Simulation summary

The Li_Zn-N_O associate in indium gallium zinc oxide (P2/m) (Ga and Zn ordered in rows, charge +1, spin 1/2, on the O site with 2 Ga and 2 Zn at a mean 2.03 Å, about C1 symmetry, nucleus: In with 6 O at 2.09 to 2.28 Å, 3.02 Å from the atom with the most spin) was studied in HSE06 (remark: this charge is never the stable one), where its e²Qq/h of ¹¹⁵In equals 127 MHz, its quadrupole asymmetry parameter equals 0.68, its net spin within the atom's Voronoi cell equals 0.000 electrons, its s-projected spin magnetization within the atom's PAW sphere equals -0.001 electrons, its p-projected spin magnetization within the atom's PAW sphere equals -0.001 electrons and its d contribution to the site's PAW-sphere spin magnetisation equals 0.001 electrons.
Y on In's site in bixbyite In2O3 (Ia-3) (charge +1, spin 1/2, on the In site with 6 O at a mean 2.19 Å, about C2 symmetry, nucleus: In with 6 O at 2.15 to 2.18 Å, 2.15 Å from the atom with the most spin) was studied in DD-PBE0 on HSE06 geometries, where its e²Qq/h of ¹¹⁵In equals -79.8 MHz and its net spin within the atom's Voronoi cell equals -0.012 electrons.